First-principles data

rev-vdW-DF2 predicts that the band of the O-H stretch of weakly hydrogen-bonded OH bonded to Si (2 modes per cell) at the reacting site after the step Ta-O-H* + HfCl4 → Ta-O-HfCl3* + HCl (earlier: TaCl5 binds at O-H and loses Cl as HCl, then H2O replaces the grafted group's Cl with OH, releasing HCl (four times)) on α-cristobalite SiO2(101) with 4.9 single silanols per nm² (1.6 nm² cell) (remark: not checked against measurements; the product may have lower forms) has an infrared intensity (per cell, field normal to the surface) of 93 km/mol. PBEsol gives the band of the antisymmetric stretch of H bonded to Si and Sn (one mode per cell) at the reacting site after the step SnH4(g) → SnH3* + H* (at neighbouring atoms of two dimers in one row (bare Si and bare Ge)) on bare Si(001) slab with the (2×1) reconstruction (2.4 nm² cell) (remark: not checked against measurements; the product may have lower forms; rough, from few k-points) an infrared intensity (per cell, summed over both in-plane directions) of 5700 km/mol.